DFT results

AuSc<sub>6</sub>Se<sub>5</sub> in C2/m was studied in r2SCAN meta-GGA, where its Au 5d projected DOS at the Fermi level (states/eV per Au atom) equals 0.064, its Sc 3d projected DOS at the Fermi level (states/eV per Sc atom) equals 0.53 and its Se 4p projected DOS at the Fermi level (states/eV per Se atom) equals 0.047.